First-principles data

Zn3LaAs3 in Pnma was studied in r²SCAN, where its hole mass (along c) equals 0.36 m_e, its hole mass (along b) equals 0.68 m_e and its hole mass (along a) equals 0.99 m_e. OsMn3Ta2 in R-3m was studied in r²SCAN, where its nearest neighbours (Mn–Os) equals 2.47 Å and its nearest neighbours (Ta–Mn) equals 2.91 Å. Within r²SCAN+rVV10, NbOF3 in Aem2 is found to have an electron mass (along c) of 0.40 m_e and an electron mass (along a) of 0.95 m_e. BiBaF7 in P21/c was studied in r²SCAN, where its mean Bader basin volume (Ba) equals 23.4 Å³, its mean Bader basin volume (Bi) equals 11.2 Å³ and its mean Bader basin volume (F) equals 14.8 Å³.